First-principles data

formula; symmetry; system; functional; remark; result
Sc₄Sb₃Se; Cmmm; neutral hydrogen interstitial (Hᵢ), 32-atom supercell; DFT-HSE06; -; average DOS within approximately ±0.4 eV of the Fermi level 0.230 states/eV per atom
Mg₁₂In₃Bi; P4/mmm; lead on the magnesium site (Pb_{Mg}) (site 1 of 5), 1 of 24 replaced; HSEsol; -; average DOS within approximately ±0.4 eV of the Fermi level 0.335 states/eV per atom
LaAs2; P21/c; (010) surface, 6.8 Å film; DFT-r2SCAN; -; "average nearest-neighbour interatomic distance 2.667 angstrom; film thickness (nucleus to nucleus) 5.470 angstrom; minimum nearest-neighbour distance 2.423 angstrom"
V2Mo13; P-1; -; PET-OMAD-S (machine-learned potential); without LO-TO splitting; maximum zone-center phonon frequency (no LO-TO splitting) 262 cm-1
BaSc₂O₄; I4₁/amd; lead on the scandium site (Pb_{Sc}), 1 of 8 replaced; DFT-r2SCAN; -; "unit cell dimension a 6.735 angstrom; unit cell dimension c 9.558 angstrom; avg. dopant–NN distance (6 neighbors) 2.396 angstrom; ΔV_atom/V_atom 2.917 %"
Hf2FeCo3Ni3; P1; -; DFT-PBEsol; -; total magnetic moment per atom 0.5 μ_B/atom
Ge₂Si; P2/m; -; DFT-PBEsol; -; formation energy 0.0 eV/atom
CuAuSn (110) surface; F-43m; slab thickness = 4.3 Å; DFT-r2SCAN; -; surface energy per unit area 0.9 J m⁻²
CdB₂GeO₆; R-3; indium on the boron site (In_{B}), 1 of 8 replaced; DFT-r2SCAN; -; energy of substitution 4.8 eV
MgHfSb; Fmmm; -; BLYP; -; average DOS within approximately ±0.4 eV of the Fermi level 0.435 states/eV per atom
NpSeO5; P21/m; sheet, 2 layers; EV93; doubtful: the result may owe much to the strain of another method's geometry; ionisation energy 5.7 eV
Mg₃ZnCd₂Se₃Te₃; Cm; -; PBEsol+D3; -; atomic volume 29 Å3/atom